DFT results

DFT-r2SCAN predicts that Ti3NbN4 (Pm-3m) has a field gradient Vzz (Ti) of -0.32 ×10²¹ V/m², a field gradient's asymmetry (Ti) of 0.00, a quadrupole coupling size (Ti) of 1.93 MHz, a highest NQR line (Ti) of 0.414 MHz and a field gradient Vzz (Nb) of 0.00 ×10²¹ V/m².